First-principles data

| compound | symmetry | case | method | remark | isotropic ¹¹⁵In hyperfine coupling a [MHz] | axial ¹¹⁵In hyperfine coupling b (A∥ = a + 2b) [MHz] |
|---|---|---|---|---|---|---|
| bixbyite In2O3 | - | fluorine interstitial neighboring oxygen-site nitrogen, charge -1, spin 1/2, about C1 symmetry, nucleus: In with 5 O at 2.11 to 2.24 Å and 1 N at 2.19 Å, 2.19 Å from the atom with the most spin | r2SCAN on HSE06 geometries | a lower, rearranged state exists; the isotropic part lacks core polarization | -159 | -2.68 |
| InGaZnO4 | P2/m | Li on Zn's site next to Si on Ga's site, Ga and Zn ordered in rows, charge +1, spin 1/2, about C1 symmetry, nucleus: In with 6 O at 2.15 to 2.25 Å, 3.11 Å from the atom with the most spin | PBEsol on HSE06 geometries | the isotropic part lacks core polarization | -16.1 | 0.01 |